Computed values

compound & symmetry & system & functional & remark & isotropic ¹¹⁹Sn hyperfine coupling constant A_iso [MHz] & anisotropic ¹¹⁹Sn hyperfine coupling constant b (A∥ = a + 2b) [MHz] \\
\hline
rutile SnO2 & P42/mnm & In on Sn's site next to Nb on Sn's site, charge +1, spin 1/2, about Cs symmetry, nucleus: Sn with 6 O at 1.99 to 2.16 Å, 2.16 Å from the atom with the most spin & r2SCAN on HSE06 geometries & the isotropic part lacks core polarization & 128 & 4.07 \\